Calculated properties

Task: estimate the rev-vdW-DF2 result for solid C15H39N4SbSi3 (SMILES C[Si](C)(C)[N]1CCN2CC[N]([Si](C)(C)C)[Sb]1[N]([Si](C)(C)C)CC2) (molecular crystal, space group R-3, 2 formula units per primitive cell).
Answer: average Sb–N bond length 2.083 Å, average Si–N bond length 1.741 Å, average Si–C bond length 1.885 Å, minimum intermolecular H–H distance 2.23 Å, shortest intermolecular C···H distance 2.92 Å and minimum intermolecular C–C distance 3.78 Å